First-principles data

BN (boron nitride) (space group No. 216), B-site Mg adjacent to B-site C (MgB–CB), charge 0, atom: Mg with 4 N at 1.81 to 1.84 Å, part of the defect by r²SCAN ΔSCF (remark: such values missed their lab check, which had only other elements; the frozen core may make Mg's shifts 10 to 20% too large) -> core-level Mg 2p binding-energy shift (relative to Mg on B's site at charge -1) 0.78 eV, initial-state part of the Mg 2p shift (relative to Mg on B's site at charge -1) 0.77 eV, final-state (screening) part of the Mg 2p shift (relative to Mg on B's site at charge -1) 0.01 eV
monoclinic HfO2 (space group P21/c), Mg on Hf's site next to Mg on Hf's site, charge -2, atom: Mg with 7 O at 2.02 to 2.33 Å, part of the defect by PBEsol ΔSCF on r²SCAN geometries (remark: such values missed their lab check, which had only other elements; the frozen core may make Mg's shifts 10 to 20% too large) -> core-level Mg 2p binding-energy shift (relative to Mg on Hf's site at charge -2) 0.24 eV